DFT results

r2SCAN ΔSCF on r2SCAN+rVV10 geometries predicts that a surface Ta atom (bonded to 3 N, and to 2 C, O and Mo of the adsorbate; level with the adsorbate-free surface's top heavy atom) beside reacted Mo(CO)6 (split into C5MoO5 (on Ta) and CO (on Ta)) on bare θ-TaN(0001), ending in Ta (coverage 1.12 per nm²) (remark: its lab check passed, but had no case like this; the surface is metastable, as it has a lower form; other products may be lower) has a tantalum 4f7/2 core-electron binding energy shift (ΔCEBE) from the same level in the substrate of -0.17 eV, an initial-state contribution to the Ta 4f7/2 core-level shift relative to the substrate peak of 0.01 eV and a ΔBE_final(Ta 4f7/2) vs. substrate peak of -0.18 eV.